{"compound": "ZnS", "space_group": "F-43m", "system": "cleavage on the (111) plane, cut between atomic planes 2.34 Å apart, with Zn outermost on one side and S on the other", "method": "r2SCAN", "remark": "on a k-mesh that may miss the band edges", "calculated band gap (at a rigid opening of 0.15 Å) [eV]": 2.56, "calculated band gap (at a rigid opening of 0.3 Å) [eV]": 2.31, "calculated band gap (at a rigid opening of 0.45 Å) [eV]": 1.98, "calculated band gap (at a rigid opening of 0.6 Å) [eV]": 1.62, "calculated band gap (at a rigid opening of 0.8 Å) [eV]": 1.13, "calculated band gap (at a rigid opening of 1.05 Å) [eV]": 0.57}
{"compound": "SiO2", "space_group": "P3121", "system": "α-quartz phase, sheared on the (0001) plane in the [-12-10] direction, remaining stresses relaxed to zero", "method": "HSE06 on r2SCAN geometries", "remark": "the indices depend on the axes' setting, which may be turned 180° about c from the usual one; past the first instability in r2SCAN; on a coarse k-mesh that may miss the band edges", "band gap (at r2SCAN's highest stress) [eV]": 7.41}